{"formula": "tetragonal IrFe₃Sr₄Si₄", "sg": "P4̄m2", "case": "neutral Si monovacancy (next to 4 Fe), 24-atom simulation cell", "xc": "DFT (LDA)", "density of states within about 0.4 eV of the Fermi level [states/eV per atom]": 0.872, "spin polarisation near the Fermi level [%]": -14.78, "net spin moment of the cell [μB]": 4.35, "largest spin moment on one atom [μB]": 1.266}
{"formula": "trigonal Sn₂PtSc₆", "sg": "P31m", "case": "Sb-on-Sn substitution, 1 out of 12", "xc": "DFT-PBEsol", "density of states within about 0.4 eV of the Fermi level [states/eV per atom]": 1.244}
{"formula": "orthorhombic ZnCa₂BaSe₄", "sg": "Cmcm", "xc": "SCAN+rVV10", "remark": "doubtful: it includes the strain energy of another functional's geometry", "formation energy [eV per atom]": -1.90}
{"formula": "tetragonal AgRbC₂", "sg": "P4/mmm", "xc": "DFT-r2SCAN", "volume [Å³ per atom]": 26.8}
{"formula": "trigonal Mg₂SrH₆(112̄0) surface", "sg": "P3̄1m", "case": "10.2 Å thick", "xc": "TASK", "remark": "doubtful: the cells may differ in a second way, such as a distortion that only some of them made, so their differences needn't come from the stated change", "electron affinity [eV]": 0.94}
{"formula": "trigonal In₃CuCa₃Si₂", "sg": "P31m", "case": "neutral Si monovacancy, vs. pure elements, 27 atoms/cell", "xc": "DFT-PBEsol", "formation energy [eV]": 0.75}
{"formula": "trigonal Sn₂AgAuCo", "sg": "P3m1", "case": "neutral Au monovacancy, vs. pure elements, 30 atoms/cell", "xc": "MACE-MPA-0 (machine-learned potential)", "formation energy [eV]": 0.55}
{"formula": "CoPd3Ni3", "sg": "R3m", "case": "(11-20) surface, 3.9 Å film", "xc": "EAM (force field)", "surface energy [J/m²]": 1.87}
{"formula": "metacinnabar (mercury(II) sulfide)", "case": "Ti-on-Hg substitution, 1 out of 27", "xc": "DFT-r2SCAN", "remark": "doubtful: the moment doesn't fit the electron count, so bands are partly filled on this k-mesh", "calculated gap between filled and empty levels [eV]": 0.000}
{"formula": "monoclinic diphosphorus triselenide", "sg": "P2₁/c", "xc": "HSE06+D3", "density [g/cm³]": 3.719, "mean distance to the nearest neighbour [Å]": 2.269, "lattice constant a [Å]": 4.589, "lattice constant b [Å]": 10.33, "lattice constant c [Å]": 12.12, "β of the conventional cell [°]": 111.7}
{"formula": "monoclinic ordered MoS₁.₅Te₀.₅", "sg": "P2/m", "xc": "rVV10", "formation energy [eV per atom]": -0.75}
{"formula": "Y4Rh", "sg": "I-42d", "case": "Pd substituting for Rh, 1 in 6", "xc": "DFT-HSE06", "remark": "doubtful: the cells may be in different spin or electronic states, so their differences needn't come from the stated change", "spin polarisation near the Fermi level [%]": 3.86, "net spin moment of the cell [μB]": 2.455}
{"formula": "rhombohedral HgAsP", "sg": "R3m", "xc": "DFT-r2SCAN", "formation energy [eV per atom]": 0.04}
{"formula": "tetragonal FeMnYSi₂(100) surface", "sg": "I4̄m2", "case": "3.8 Å thick", "xc": "r2SCAN+SOC", "remark": "doubtful: it includes the strain energy of another functional's geometry", "surface energy [J/m²]": 1.88}
{"formula": "tetragonal GaIn₅P₄As₂", "sg": "P4̄m2", "case": "S-on-P substitution (next to 4 In), 1 out of 8", "xc": "DFT-r2SCAN", "substitution energy [eV]": 0.23}
{"formula": "hexagonal Zr₄C₂TeSe", "sg": "P6̄m2", "case": "Ti-on-Zr substitution (site 1 of 2), 1 out of 16", "xc": "HISS", "density of states within about 0.4 eV of the Fermi level [states/eV per atom]": 0.195}
{"formula": "C15 ZrCo2", "sg": "Fd-3m", "xc": "DFT-PBEsol", "density of states within about 0.4 eV of the Fermi level [states/eV per atom]": 1.248}
{"formula": "triclinic In₇PAsSb₅", "sg": "P1", "case": "Se-on-Sb substitution (site 4 of 5), 1 out of 10", "xc": "DFT-HSE06", "calculated gap between filled and empty levels [eV]": 0.000}
{"formula": "hexagonal Hf₄GeC₂S", "sg": "P6̄m2", "case": "neutral Hf monovacancy (site 2 of 2), 32-atom simulation cell", "xc": "DFT-r2SCAN", "mean outward shift of the defect site's first shell of neighbours [Å]": 0.114, "largest shift of a host atom [Å]": 0.142}
{"formula": "MoIrSi", "sg": "Pnma", "case": "Al substituting for Si, 1 in 8", "xc": "DFT-HSE06", "density of states within about 0.4 eV of the Fermi level [states/eV per atom]": 0.349}
{"formula": "hexagonal SnFe₃(101̄0) surface", "sg": "P6₃/mmc", "case": "4.6 Å thick", "xc": "DFT-PBEsol", "mean distance to the nearest neighbour [Å]": 2.402, "distance between the film's outermost nuclei [Å]": 3.344, "shortest distance between two atoms [Å]": 2.306}
{"formula": "orthorhombic Hf₂ScCaN₄", "sg": "Imma", "xc": "DFT-HSE06", "density of states within about 0.4 eV of the Fermi level [states/eV per atom]": 0.137}
{"formula": "orthorhombic SnNiCuAg(010) surface", "sg": "Ama2", "case": "8.9 Å thick", "xc": "DFT-PBEsol", "surface energy [J/m²]": 0.99}
{"formula": "monoclinic Ga₃PAsSb", "sg": "P2₁", "case": "Te-on-Sb substitution, 1 out of 8", "xc": "DFT-r2SCAN", "remark": "doubtful", "substitution energy [eV]": 0.38}